First-principles data

HSEsol run on orthorhombic Cs2MgBr4 [No. 62] finished: formation enthalpy = -1.84 eV per atom
r2SCAN+U run on monoclinic Rb3Co3F14 [No. 12] finished: crystallographic density D_x = 3.72 g/cm³, decomposition energy ΔE_d (compound minus competing phases) = 10 meV atom⁻¹
r2SCAN+U run on orthorhombic Sr2CrRuO6 [No. 51] finished: formation enthalpy = -2.44 eV per atom
r2SCAN+rVV10 run on tetragonal Li4TlI5 [No. 87] finished: formation enthalpy = -1.19 eV per atom